compound	symmetry	system	method	remark	result
sapphire (aluminum(III) oxide)	-	oxygen-site vacancy next to a hydrogen interstitial defect (V_O–Hᵢ), charge 0, spin 1/2, about C1 symmetry, nucleus: O with 4 Al at 1.85 to 1.96 Å, 1.87 Å from the atom with the most spin	r2SCAN on HSE06 geometries	this charge is never the stable one; in a test radical the isotropic part was over 25% off the all-electron value	isotropic ¹⁷O hyperfine coupling a -43.6 MHz; axial ¹⁷O hyperfine coupling b (A∥ = a + 2b) -3.78 MHz
α-quartz SiO2	P3221	C on O's site, charge +1, spin 1/2, about C1 symmetry, nucleus: O with 1 C at 1.38 Å and 1 Si at 1.67 Å, 1.38 Å from the atom with the most spin	HSE06 hybrid DFT	this charge is never the stable one	isotropic ¹⁷O hyperfine coupling a -17.8 MHz; axial ¹⁷O hyperfine coupling b (A∥ = a + 2b) -25.9 MHz; quadrupole coupling eQVzz/h of ¹⁷O -10.2 MHz; field-gradient asymmetry η 0.18; net spin on the atom (in its Voronoi cell) 0.141 electrons; net s spin on the atom (in its PAW sphere) 0.003 electrons
monoclinic hafnium(IV) oxide	-	indium on the hafnium site (InHf), charge +1, spin 1, about C1 symmetry, nucleus: O with 3 Hf at 2.04 to 2.16 Å, 2.65 Å from the atom with the most spin	PBEsol on HSE06 geometries	a lower, rearranged state exists	isotropic ¹⁷O hyperfine coupling a -3.95 MHz; axial ¹⁷O hyperfine coupling b (A∥ = a + 2b) -9.12 MHz; quadrupole coupling eQVzz/h of ¹⁷O -1.79 MHz; net spin on the atom (in its Voronoi cell) 0.117 electrons